Computed values

Experiment gives SrGeO3 (triclinic, P-1) a density of 4.47 g/cm³ (direct density measurement). We ran r2SCAN on rhombohedral SrGeO₃ [No. 148] and found that its distance to the convex hull is 167 meV/atom, its cohesive energy E_c is 5.19 eV atom⁻¹ and its theoretical density is 5.42 g/cm³.